[r2SCAN] CsKI2O6 (space group Pm, #6) (remark: doubtful: the cell and its end members may not have kept one structure): energy of mixing from CsIO3 and KIO3 in the Pmn21 structure = 7.087 meV/atom